## pristine ruthenium (0001) substrate, surface Ru atom (bonded to 9 Ru, and to Hf of the adsorbate; level with the adsorbate-free surface's top heavy atom) beside intact adsorbed HfCl4, θ = 0.99 nm⁻²
r2SCAN+rVV10 results
length of the shortest ruthenium–ruthenium bond: 2.57 Å
longest Ru–Ru bond: 2.82 Å
ruthenium–hafnium bond distance to the adsorbate: 2.54 Å